First-principles data

Crystal, Symmetry, System, Method, Result, experimental value
Sr2Pt4Si2AsP, I-4m2, -, r2SCAN, volume 19 Å³ per atom, -
Cu2CdIn2Se5, #8, -, r²SCAN+rVV10, volume 25 Å³ per atom, -
BaPdZn, P63/mmc, (10-12) surface, RPBE, adsorption energy of O by RPBE -1.15 eV, -
chalcopyrite-type CuPN2, -, -, HSE06, calculated band gap 3.2 eV, -
Cd2ZnTe2Se, #36, -, r2SCAN, electronic permittivity by r2SCAN 7.18, -
Ra2La2O5, #64, -, HSE06, volume 18 Å³ per atom, -
Hf2ZrGe2, #127, (211) surface, the study of adsorption in HSE06+D4 (starting from r²SCAN's structures), adsorption energy of H by HSE06+D4 -1.46 eV; adsorption energy of OH by HSE06+D4 -2.51 eV; adsorption energy of H less that of OH by HSE06+D4 1.05 eV, -
CaAl2Si2-type BaCd2As2, -, -, r²SCANh, formation energy -0.8 eV per atom, -
Ba3LaIr2O9, P63/mmc, -, r2SCAN, volume 15 Å³ per atom, -
PtIn17Se27, #146, -, r²SCAN+rVV10, net magnetic moment 0.0 μB per atom, -
Cu2BeSnSe4, #82, -, HSE06, calculated least direct gap 1.30 eV; calculated band gap with spin-orbit coupling 1.23 eV; density 5.45 g/cm³; energy above competing phases -3 meV/atom, -
Y2Ni5B4, #12, "(001) surface, non-spin-polarized", r2SCAN, surface energy 1.7 J/m², -
Ni7Ir3, #12, (11-2) surface, r2SCAN, work function 5.2 eV, -
Li2SrSiS4, I-42m, "neutral S vacancy, S-rich", r2SCAN, formation energy 3.5 eV, -
Ca3MoO6, #14, -, r2SCAN, formation energy -2.9 eV per atom, -
IrCuGa2, #67, -, r2SCAN, net magnetic moment 0.0 μB per atom, -
CrMoF6, R-3, -, r²SCAN+U, largest atomic moment 2.38 μB; magnetisation 0.00 T; lead of parallel spins over the best other order -8 meV per magnetic atom, -
Bi3SbTe6, R3m, -, HSE06, calculated band gap 1.0 eV, -
low-temperature covellite (copper(II) sulfide), -, -, r2SCAN, formation energy -0.3 eV per atom, "CuS (covellite, P63/mmc): formation enthalpy = -53.1 kJ/mol (298.15 K)"
LiBiSiO4, Pnma, -, r2SCAN, density 5.87 g/cm³; energy above competing phases 42 meV/atom; cohesive energy 5.11 eV/atom, -
Mg2CdSe3, #9, Al at an interstitial site (Al_i), "r²SCAN+rVV10, against HSE06's band edges", "defect's deepest level, from the nearer band edge 1.12 eV", -
HgSnAs2, #122, (100) surface, r2SCAN, adsorption energy of whole CH4 in r2SCAN -0.11 eV, -
MgOsO4, #14, -, r2SCAN, largest atomic moment 0.68 μB; magnetisation 0.00 T; size of the spin polarisation at Fermi level 0.00 %; lead of parallel spins over the best other order -55.5 meV per magnetic atom, -
LaIrSi, #198, (100) surface, "RPA, on RPBE's structures", adsorption energy of CO in the RPA -2.01 eV, -
LaZnB5O10 (lanthanum zinc pentaborate), #14, -, HSE06, calculated least direct gap 7.23 eV, -
Cu2HgSiSeS3, #31, -, r²SCAN+rVV10, density 5.59 g/cm³; energy above competing phases 35 meV/atom; cohesive energy 3.67 eV/atom, -
Th2Ge3, #71, -, r2SCAN, net magnetic moment 0.0 μB per atom, -
Ca2MgWO6 (calcium magnesium tungstate), #14, -, HSE06, calculated band gap 4.9 eV, -
LuWN2, #62, -, r2SCAN, net magnetic moment 0.0 μB per atom, -
WMo31O48, #146, -, r²SCAN+U, shear modulus 58 GPa; Young's modulus 159 GPa, -
Al4GeO8, #12, Li at an interstitial site (Li_i), "r²SCAN, against HSE06's band edges", "defect's donor level, below the conduction-band bottom 1.03 eV; defect's deepest level, from the nearer band edge 1.03 eV", -
CdIn4Bi4S, #160, -, r²SCAN+rVV10, bulk modulus 40 GPa, -